With r2SCAN, we obtain for the (11-20) surface of MgZn3Te4 (P3m1) (8.7 Å film) an ionisation energy of 5.7 eV.